Experimentally, Ni (Fm-3m) has a shear modulus of 76 GPa (typical value), a Young's modulus of 207 GPa (fcc, average) and a C11 of 251 GPa (298 K). When Ni [Fm-3m] (started as fcc) is calculated with DFT (LDA), the density of states within about 0.2 eV of the Fermi level is 1.585 states/eV per atom, the mean Fermi velocity is 3.007 10⁵ m/s, the spin polarisation near the Fermi level is -79.73 %, the shear modulus (Hill average) is 113.9 GPa, the Young's modulus (Hill average) is 298.0 GPa and the elastic constant C11 is 353.4 GPa.
When GdSSe [P4/nmm] is calculated with DFT-PBE (remark: doubtful), the density of states within about 0.2 eV of the Fermi level is 0.351 states/eV per atom and the spin polarisation near the Fermi level is -50.73 %.
When Al3Cu3Pt2 [P-6m2] is calculated with DFT-PBE, the density of states within about 0.2 eV of the Fermi level is 0.447 states/eV per atom.
Measurements on unstrained Fe0.5Ni0.5 (alloy, Fm-3m) find an ordered moment of 2.54 μB (single crystal, for Fe, 300 K, disordered, neutron scattering). When NiFe [R-3m] (+1% uniaxial strain along [11-20]) is calculated with DFT-PBEsol, the density of states within about 0.2 eV of the Fermi level is 0.910 states/eV per atom, the mean Fermi velocity is 3.423 10⁵ m/s, the spin polarisation near the Fermi level is -47.43 %, the largest spin moment on one atom is 2.391 μB, the energy relative to the unstrained cell is 0.596 meV/atom and the uniaxial stress, positive in tension is 1.933 GPa.